First-principles data

At the RPBE//rev-vdW-DF2 level, the surface reaction CCHCC_ads → CHC_ads + C2_ads over W(110) (remark: not checked against measurements) shows an energy of reaction with all species adsorbed separately of -1.33 eV. At the r2SCAN+rVV10//rev-vdW-DF2 level, the elementary step MoO(OH)Cl2* + H* → MoOCl2* + H2O* on Mo(110) (remark: this method puts whole depositions too far uphill) shows an energy of reaction with all species adsorbed separately of 1.37 eV. At the optB88-vdW//rev-vdW-DF2 level, the splitting of adsorbed SiH2Cl2 into adsorbed SiHCl2 and one hydrogen adatom on the silicon-terminated (210) face of TiSi (axis lengths b < c < a) (remark: not checked against measurements) shows an energy of reaction with all species adsorbed separately of -0.20 eV. According to optB88-vdW//rev-vdW-DF2, the reaction CH3CH* → CH3C* + H* on Ru/Si-terminated CsCl-type RuSi(110) (remark: not checked against measurements) has an energy of reaction with all species adsorbed separately of -0.15 eV. At the RPBE//rev-vdW-DF2 level, the reaction HF* → F* + H* on Si-terminated CoSi2(111) (remark: not checked against measurements) shows an energy of reaction with all species adsorbed separately of -1.03 eV. According to rev-vdW-DF2, Al(Me-amd)(CH3)2(a) → Al(CH3)2(a) + Me-amd(a) over CoAl(110) with Al/Co termination (Me-amd: N,N'-dimethylacetamidinate) (remark: this method puts whole depositions too far uphill; a bond is so stretched that an adsorbate may be little more than its pieces) has an energy of reaction with all species adsorbed separately of 0.14 eV. According to r2SCAN+rVV10//rev-vdW-DF2, the reaction Al(C2H5)* → Al* + C2H5* on Al-terminated γ-TiAl(110) (remark: this method puts whole depositions too far uphill; the slab's lower magnetic state isn't used) has an energy of reaction with all species adsorbed separately of 1.23 eV. According to rev-vdW-DF2, bond scission in CHOH* to give CH* and OH* on NiSi(010) with a mixed Ni–Si termination (axis convention b < a < c) (remark: not checked against measurements) has an energy of reaction with all species adsorbed separately of -1.35 eV. At the optB88-vdW//r2SCAN+rVV10 level, the reaction Ru(PhEt)(Et-chd) → Ru(PhEt)* + Et-chd (Ru(PhEt)(Et-chd) = (1-ethyl-1,4-cyclohexadiene)(ethylbenzene)ruthenium) on a-Ta2O5 with an OH site density of 4.7 sites/nm² (in-plane cell area 1.27 nm²) (remark: not checked against measurements; one patch of a glass that a learned potential made; the slab has a lower form) shows an energy of the adsorbed products relative to the separated reactants of 0.05 eV, a ΔE, separated reactants → separated products of 0.66 eV and a desorption energy of the gaseous by-product of 0.61 eV. According to ωB97M-V//r2SCAN+rVV10, the reaction O-H* + Ru(EtCp)2 → O-Ru(EtCp)* + EtCpH (Ru(EtCp)2 = bis(ethylcyclopentadienyl)ruthenium) at a full inhibitor layer of (dimethylamino)trimethylsilane (bound by SiMe3(NMe2) + H* → SiC3H9* + C2H7N; 2.8 per nm²) on amorphous SiO2 with 4.1 OH per nm² (1.45 nm² cell) (remark: not checked against measurements; one patch of a glass that a learned potential made; the slab has a lower form) has an energy of the adsorbed products relative to the separated reactants of 2.68 eV and a ΔE, separated reactants → separated products of 2.41 eV. At the optB88-vdW//rev-vdW-DF2 level, the reaction (Cp)* → cyclo[CCHCHCHCH]* + H* on Ir(111) (remark: not checked against measurements) shows an energy of reaction with all species adsorbed separately of 0.66 eV. According to HSE06-D3(BJ)//r2SCAN+rVV10 with a CCSD(T) cluster correction, the reaction SiH2(g) → SiH2* (addition to dangling bonds; the Si atom bridges the two sites) at two bonded surface atoms (bare Si and bare Si) on Si(110) with H termination away from the reaction site (in-plane supercell area 1.25 nm²) (remark: not checked against measurements; a structure isn't fully relaxed) has a reaction energy ΔE, separated reactants → product of -3.22 eV. According to RPBE//rev-vdW-DF2, the reaction Ti(N(CH3)2)Cl* → Ti(N(CH3)2)* + Cl* on N/Ti-terminated TiN(100) (remark: this method puts whole depositions too far uphill) has an energy of reaction with all species adsorbed separately of 1.45 eV. According to optB88-vdW//rev-vdW-DF2, the Cl-transfer step from adsorbed RuCl(CO)2 to the Ru(0001) surface, RuCl(CO)2* → Ru(CO)2* + Cl* (remark: this method puts whole depositions too far uphill) has an energy of reaction with all species adsorbed separately of -0.36 eV. At the rev-vdW-DF2//r2SCAN+rVV10 level, the reaction O-H* + Ru(tmm)(CO)3 → O-Ru(CO)3(tmm·H)* (Ru(tmm)(CO)3 = tricarbonyl(trimethylenemethane)ruthenium) at a full inhibitor layer of butylphosphonic acid (bound by BuPO3H2 + OH* → PC4H10O3* + H2O; 1.4 per nm²), less one molecule per cell, on amorphous WO3, OH coverage 4.1 nm⁻² (native WOx model) (in-plane cell area 1.46 nm²) (remark: not checked against measurements; one patch of a glass that a learned potential made) shows an energy of the adsorbed products relative to the separated reactants of -1.10 eV. At the HSE06-D3(BJ)//r2SCAN+rVV10 level, the reaction [C6H6N]* + MoCl5 → Cl* + [C6H6N]MoCl4 at a full inhibitor layer of aniline (bound by aniline + OH* → C6H6N* + H2O; 2.7 per nm²) on a-MoO3 with 4.1 OH/nm² (Mo native oxide model) (in-plane cell area 1.46 nm²) (remark: not checked against measurements; one patch of a glass that a learned potential made) shows an energy of the adsorbed products relative to the separated reactants of 0.06 eV. According to r2SCAN+rVV10//rev-vdW-DF2, surface decomposition of CHNH2* to CHNH* + H* on the Si termination of NbSi2(10-12) (remark: not checked against measurements; the surface itself rearranges) has an energy of reaction with all species adsorbed separately of -0.38 eV. At the RPBE//rev-vdW-DF2 level, the reaction H2* → 2 H* on Hf/N-terminated HfN(100) (remark: not checked against measurements; the program warned about an electronic state) shows an energy of reaction with all species adsorbed separately of -0.76 eV. According to optB88-vdW//r2SCAN+rVV10, the reaction [C11H19O2]* + MoO2Cl2 → Cl* + [C11H19O2]MoO2Cl* at a full inhibitor layer of 2,2,6,6-tetramethyl-3,5-heptanedione (enol) (bound by Hthd + OH* → C11H19O2* + H2O; 1.8 per nm²), less one molecule per cell, on amorphous Al2O3 with 7.2 OH per nm² (1.11 nm² cell) (remark: not checked against measurements; in the adsorbed product the ligand only bridges to the surface; one patch of a glass that a learned potential made; the slab has a lower form) has an energy of the adsorbed products relative to the separated reactants of -1.07 eV. According to RPBE//rev-vdW-DF2, the dissociation of adsorbed AlCl3 into adsorbed AlCl2 and Cl on the Al/Rh-terminated RhAl(110) surface (remark: this method puts whole depositions too far uphill) has an energy of reaction with all species adsorbed separately of -0.13 eV. According to rev-vdW-DF2//r2SCAN+rVV10, the reaction CoCp2 → C10H9Co* + H* (by C-H scission; CoCp2 = bis(cyclopentadienyl)cobalt) at a full inhibitor layer of acetylacetone (enol) (bound by Hacac → C5H7O2* + ½ H2; 2.7 per nm²) on clean Co(0001) (in-plane cell area 1.47 nm²) (remark: not checked against measurements; its electronic state is in doubt; the inhibitors move aside, over an unknown barrier) has an energy of the adsorbed products relative to the separated reactants of 0.37 eV. According to RPBE//rev-vdW-DF2, the splitting of surface-bound BO into adsorbed boron and oxygen atoms on Si-terminated TaSi2(10-12) (remark: not checked against measurements; the surface itself rearranges) has an energy of reaction with all species adsorbed separately of -0.57 eV. According to rev-vdW-DF2, dissociation of adsorbed CF2CCHCCF into CCCHCCF2* and F* on Al-terminated θ-CuAl2(001) (remark: not checked against measurements) has an energy of reaction with all species adsorbed separately of -1.98 eV. At the RPBE//rev-vdW-DF2 level, H loss from C2H4* to give CH2CH* and H* on the N-terminated (10-11) facet of epsilon-TaN (remark: not checked against measurements) shows an energy of reaction with all species adsorbed separately of -0.17 eV.